compound & case & functional & remark & atoms-in-molecules (AIM) charge on the C undergoing attack [e] & AIM charge on the double bond's other C [e] & Bader charge on the Br atom of the molecule [e] & transferred-H Bader charge [e] \\
\hline
hydrogenated amorphous carbon with 36 atomic percent hydrogen (simulated as C$_{96}$H$_{54}$) & reaction C=C + HBr → C(Br)-CH of one molecule with one C=C bond, at one 1.32 Å bond picked as typical, with the attacked C bonded to 3 C, and the double bond's other C to 3 C at angles of 116° and 126° to the bond, with the molecule beside it, before it reacts & r2SCAN+rVV10 & the glass is a bond-switching model & 0.07 & -0.17 & -0.28 & 0.22 \\